Q: What does r²SCAN give for Au-197 Moessbauer spectrometry of GaAuMn (No. 71)?
A: The quadrupole splitting (Au) is 2.47 mm/s, the field gradient Vzz (Au) is 22.8 ×10²¹ V/m² and the field gradient's asymmetry (Au) is 0.37.

Task: estimate the r²SCAN result for Au-197 Moessbauer spectrometry of AuCuTi₄ (No. 123).
Answer: quadrupole splitting (Au) -1.82 mm/s, field gradient Vzz (Au) -17.2 ×10²¹ V/m² and field gradient's asymmetry (Au) 0.00